* potassium bismuth sulfide (KBiS<sub>2</sub>) in P-3m1, (10-10) surface plane, 10.5 Å thick film: HLE17 electron affinity 4.1 eV
* MgTeMoO<sub>6</sub>, vanadium on the Mo site in a sheet, 1 of 4 replaced: hybrid DFT (HSE06) computed widest gap near the Fermi level 2.841 eV, computed gap between filled and empty levels 0.574 eV, net spin moment of the cell 1 μB, largest spin moment on one atom 0.483 μB
* beryllium cadmium mercury sulfide (Be<sub>6</sub>CdHgS<sub>8</sub>) in F-43m: SCAN0 energy of mixing from Be3HgS4 and Be3CdS4 in the P-43m structure -0.038 meV/atom
* iron silicide (Fe<sub>2</sub>Si) in P-62m, Co on the Fe site (CoFe) (13-fold site), 1 of 18 replaced: hybrid DFT (HSE06) density of states within about 0.4 eV of the Fermi level 0.300 states/eV per atom, spin polarisation near the Fermi level -14.91 %, net spin moment of the cell 42.84 μB, largest spin moment on one atom 2.958 μB
* K2NaIrH6 in Fm-3m, (110) surface, 5.7 Å film: DFT (r2SCAN) computed smallest direct gap 2.583 eV
* HfTi3Mo4N4 in I4mm: hybrid DFT (HSE06) volume 12 Å³/atom
* CoAu<sub>2</sub>Zn<sub>5</sub> intermetallic in I4/mmm, (100) surface plane, 5.9 Å thick film: hybrid DFT (HSE06) work function 4.5 eV
* YbAu<sub>4</sub> intermetallic in C2/m, In on the Au site (InAu), 1 of 24 replaced: MS-B86bl (remark: doubtful: it includes the strain energy of another functional's geometry) substitution energy -0.2 eV